Simulation summary

GFN1-xTB (tight binding) gives wurtzite InAs (P6$_{3}$mc, no. 186) (+3% (0001) biaxial strain, out-of-plane dimension fixed) a lowest optical phonon at the zone centre (negative if imaginary) of 28.29 cm⁻¹.
DFT-PBEsol gives Na2LiAlH6 (Fm-3m) (+1% uniaxial strain along [110]) a lowest optical phonon at the zone centre (negative if imaginary) of -301.2 cm⁻¹, a mean electronic relative permittivity of 3.763 and a long-wavelength refractive index (mean over directions) of 1.940.
DFT-PBEsol gives ScInO$_{3}$ (R3c, no. 161) (P = 6 GPa) a lowest optical phonon at the zone centre (negative if imaginary) of 145.7 cm⁻¹, a mean electronic relative permittivity of 4.747, a long-wavelength refractive index (mean over directions) of 2.179 and a birefringence (extraordinary less ordinary index) of -0.076.
PBE+D3(BJ) gives rock-salt SnP (Fm-3m) (+4.5% uniaxial strain along [001], other dimensions held) a lowest optical phonon at the zone centre (negative if imaginary) of -100.9 cm⁻¹.